Q: What does PBE give for neutral V_Al in CsCl-type RuAl (supercell size: 32 atoms, chemical potential limit: Al-rich) (remark: doubtful: it includes the strain energy of another functional's geometry)?
A: The E_form is 4.2 eV.